Simulation summary

Task: estimate the r2SCAN + spin-orbit coupling result for tetragonal GaFePt2 [P4/mmm, #123].
Answer: m_orb(Fe) for M ∥ c 0.057 Bohr magnetons and m_L(Fe) with spins along the a direction 0.020 Bohr magnetons

Task: estimate the r2SCAN result for orthorhombic OsErB2 [Pnma, #62].
Answer: electric field gradient V_zz at Os 16.7 ×10²¹ V/m², Os quadrupolar asymmetry parameter η_Q 0.71, Os quadrupolar coupling magnitude 348 MHz, Os NQR frequency ν_NQR (highest line) 188 MHz and electric field gradient V_zz at B 0.37 ×10²¹ V/m²

Q: What does r2SCAN give for orthorhombic ScY3 [Pmm2, #25]?
A: The interstitial electron count per f.u. is 0.17.

Task: estimate the r2SCAN+rVV10 with HSE06 band edges result for P63/mmc NiAs(10-10) on R-3m TlBiS2(10-14) (remark: this method failed a lab check: a barrier's change between two metals on one substrate).
Answer: electron barrier height 0.06 eV and hole barrier height 0.18 eV